First-principles data

Mo (space group Im-3m), sheared along [100] on (001), cell otherwise free to relax
functional: r2SCAN meta-GGA
separation of the neighboring molybdenum atoms pulled apart most when sheared to 0% strain: 2.729 Å
separation of the neighboring molybdenum atoms pulled apart most when sheared to 1.4% strain: 2.742 Å
separation of the neighboring molybdenum atoms pulled apart most when sheared to 3.5% strain: 2.762 Å
separation of the neighboring molybdenum atoms pulled apart most when sheared to 7% strain: 2.796 Å
separation of the neighboring molybdenum atoms pulled apart most when sheared to 10.5% strain: 2.832 Å
separation of the neighboring molybdenum atoms pulled apart most when sheared to 14% strain: 2.870 Å